DFT results

compound & system & theory & Bader charge of the La atom in charge state +1 [e] & Bader charge of the La atom in charge state -1 [e] \\
\hline
polar orthorhombic ZrO$_{2}$ & La incorporated on the Zr sublattice & DFT (r2SCAN) & 2.17 & 2.14 \\